Computed values

carbon substituting for oxygen near the interface of amorphous HfO₂ on amorphous In₃GaZn₂O₈, a-In₃GaZn₂O₈ side of interface 1, d = 0.5 Å by DFT (r2SCAN) (remark: one site in one model; one charge is only metastable; the glass itself may hold the carrier; includes a wider rearrangement of the stack; the same calculation in HSE06 missed its lab check) => transition level above valence band of amorphous In3GaZn2O8 (+4/+3) 1.75 eV, transition level above valence band of amorphous In3GaZn2O8 (+2/-2) 2.02 eV, transition level above valence band of amorphous In3GaZn2O8 (+1/0) 1.78 eV, transition level above valence band of amorphous In3GaZn2O8 (0/-1) 1.70 eV